Simulation summary

The (0001) surface of NaLuS2 (R-3m) (ending in half a plane of Na over S, from the bulk band edges) was studied in DFT-HSE06, where its EA equals 0.22 eV.

orthorhombic CsTmCdTe3(011) (Cmcm) (outermost layer Cd, subsurface Te, from the bulk band edges) was studied in DFT-HSE06 (remark: 4f levels left out), where its EA equals 2.76 eV.

Within r2SCAN+rVV10, tetragonal Tl3BiCl6(110) (P42/m) (outermost layer a half-occupied layer of Tl, subsurface Cl, from the bulk band edges) is found to have an EA of 3.14 eV.

Within DFT-HSE06, cubic ordered Mg0.25Cd0.75Se(100) (P-43m) (outermost layer a half-occupied layer of Cd, subsurface 2 Se, from the bulk band edges) is found to have an EA of 4.15 eV.

Within DFT-HSE06, orthorhombic lanthanum iron oxide(100) (outermost layer 2 O, subsurface La, from the bulk band edges) is found to have an EA of 2.85 eV.

The (010) surface plane of triclinic Fe2P2O7 (iron(II) diphosphate) (P-1) (outermost layer 2 O, subsurface Fe, from the bulk band edges) was studied in r2SCAN+U, where its EA equals 2.17 eV.

Within r2SCAN+rVV10, triclinic C14H6K2O18Tb2(001) (P-1) (outermost layer O, subsurface O and C, from the bulk band edges) (remark: 4f levels left out) is found to have an EA of 3.83 eV.

The (110) surface plane of orthorhombic Li4GeO4 (lithium orthogermanate) (Cmcm) (outermost layer Li, subsurface 2 Li, from the bulk band edges) was studied in DFT-r2SCAN, where its EA equals 0.42 eV.

Within DFT-r2SCAN, orthorhombic SnP4O11(010) (Cmce) (outermost layer Sn, subsurface 2 O, from the bulk band edges) is found to have an EA of 2.04 eV.

In experiments on AlSb (zincblende, F-43m), the electron affinity is 3.6 eV (300 K). Within DFT-HSE06, the (11-20) surface of wurtzite AlSb (P63mc) (ending in AlSb over AlSb, from the bulk band edges) is found to have an EA of 3.39 eV.

monoclinic ordered SrSe0.2S0.8(101) (C2/m) (outermost layer Sr5SeS4, subsurface Sr5SeS4, from the bulk band edges) was studied in DFT-HSE06, where its EA equals 1.80 eV.

Within DFT-HSE06, the (001) surface of BaSc2(SeO3)4 (P-1) (ending in half a plane of BaSc over 2 O, from the bulk band edges) is found to have an EA of 0.85 eV.

Within r2SCAN+rVV10, the (010) surface plane of orthorhombic KCaBr3 (potassium calcium bromide) (Pnma) (outermost layer KBr, subsurface Br, from the bulk band edges) is found to have an EA of 1.13 eV.

Within DFT-HSE06, triclinic C7H8CuIN2O(01-1) (P-1) (outermost layer H (out of OH2), subsurface OH (out of OH2) and CH, from the bulk band edges) is found to have an EA of 2.66 eV.

Within DFT-r2SCAN, rhombohedral ordered Ca2Ge0.5Si0.5(01-12) (R-3m) (outermost layer 2 Ca, subsurface GeSi, from the bulk band edges) is found to have an EA of 2.16 eV.

Within DFT-HSE06, the (100) surface of SnB4S7 (Pmn21) (ending in SnS over BS2, from the bulk band edges) is found to have an EA of 2.56 eV.

Within DFT-HSE06, triclinic Cu2ZnSnSe3S(1-10) (P1) (outermost layer CuSnSeS, subsurface CuSe, from the bulk band edges) is found to have an EA of 4.55 eV.

Within DFT-HSE06, the (111) surface of half-Heusler ScNiSb (F-43m) (ending in Sb over Ni, from the bulk band edges) is found to have an EA of 4.54 eV.

Within DFT-HSE06, the (201) surface of SrCa3Te4 (Cmmm) (ending in SrCa3Te4 over SrCa3Te4, from the bulk band edges) is found to have an EA of 2.57 eV.

Within DFT-r2SCAN, the (021) surface of CuMg5O6 (C2/m) (ending in half a plane of O over half a plane of Cu, half a plane of O and Mg, from the bulk band edges) is found to have an EA of 3.92 eV.

melilite-type Ba2CoSi2O7(001) (outermost layer 2 Ba, subsurface 2 O, from the bulk band edges) was studied in DFT-HSE06, where its EA equals -2.15 eV.

rhombohedral MgRhF6(0001) (R-3) (outermost layer Mg, subsurface 3 F, from the bulk band edges) was studied in DFT-HSE06, where its EA equals 9.18 eV.

olivine Mn2GeS4(010) (outermost layer S, subsurface Mn, from the bulk band edges) was studied in DFT-r2SCAN, where its EA equals 4.54 eV.

The (101) surface of K2PO3F (Pnma) (ending in F over F, from the bulk band edges) was studied in DFT-HSE06, where its EA equals 0.72 eV.

tetragonal ordered InAs0.5P0.5(110) (I-42d) (outermost layer In2AsP, subsurface In2AsP, from the bulk band edges) was studied in DFT-HSE06, where its EA equals 4.48 eV.

zircon-type scandium orthoarsenate(110) (I41/amd) (outermost layer 2 O, subsurface ScAs, from the bulk band edges) was studied in DFT-r2SCAN, where its EA equals 3.85 eV.

Within DFT-HSE06, monoclinic ordered Mg0.5Cd0.5Te(10-1) (Pm) (outermost layer a half-occupied layer of Cd, subsurface 2 Te, from the bulk band edges) is found to have an EA of 3.81 eV.

Within r2SCAN+rVV10, triclinic C6H4AgN5(021) (P-1) (outermost layer H, subsurface AgCNH2, from the bulk band edges) is found to have an EA of 2.91 eV.

Within DFT-HSE06, CaAl2Si2-type BaCd2As2(10-12) (P-3m1) (outermost layer As, subsurface Cd, from the bulk band edges) is found to have an EA of 3.37 eV.

HP2-silicon(IV) sulfide(100) (outermost layer 2 S, subsurface Si, from the bulk band edges) was studied in DFT-r2SCAN, where its EA equals 4.07 eV.

Within r2SCAN+rVV10, cubic ordered Cd0.875Zn0.125Te(100) (F-43m) (outermost layer a half-occupied layer of Cd, subsurface 4 Te, from the bulk band edges) is found to have an EA of 4.08 eV.

The (11-1) surface of MgZn3O4 (Cm) (ending in MgZnO2 over Zn2O2, from the bulk band edges) was studied in DFT-HSE06, where its EA equals 3.35 eV.